## orthorhombic perovskite calcium iridate, at T = 600 K
r2SCAN meta-GGA results
lattice component of thermal conductivity (κl): 4.0 W/m-K
isotopically pure κph: 4.0 W/m-K
phonon thermal conductivity for a grain size of 100 nm: 3.3 W/m-K
lattice component of thermal diffusivity: 1.2 mm²/s
ρc_v: 3.40 MJ/(m³ K)
heat-capacity-weighted mean anharmonic linewidth relative to frequency (%): 4.2

## InLaTeO6 (P312)
r2SCAN meta-GGA results
second-order elastic constant C11: 240 GPa
second-order elastic constant C12: 128 GPa
second-order elastic constant C13: 91.4 GPa
second-order elastic constant C33: 153 GPa
second-order elastic constant C44: 57.8 GPa
second-order elastic constant C15: -17.9 GPa

## HfFeBa2O6 (Fm-3m)
r2SCAN+U results
remark: has imaginary modes
largest imaginary phonon frequency: -300 cm^-1

## half-Heusler CoTiAs (F-43m)
r2SCAN meta-GGA results
total (electronic + ionic) dielectric constant: 28

## Ag4Sc (I4/m)
r2SCAN meta-GGA results
λ: 0.16
share of the total EPC constant due to the three lowest-frequency phonon branches: 29 %
critical temperature for superconductivity: 0.00 K
anisotropic Tc: 0.00 K
electronic specific heat coefficient γ including electron-phonon enhancement: 5.1 mJ/(K² mol of formula units)
DOS at EF summed over both spin channels: 0.38 per eV per atom

## SnBe2SiP4 (I-4)
r2SCAN meta-GGA results
V/N: 18 Å^3/atom

## MgPtO3 (R3c), at 600 K
r2SCAN meta-GGA results
third-order force as a percentage of the second-order force for classical thermal displacements: 19
percent 4-phonon contribution to τ⁻¹ of heat-carrying phonons: 6
tunnelling contribution as a percentage of thermal conductivity: 2

## yttrium oxysulfate (C2/c), at T = 300 K
r2SCAN meta-GGA results
frequency below which phonons contribute 50% of κL: 91 cm^-1
frequency below which phonons contribute 90% of κL: 377 cm^-1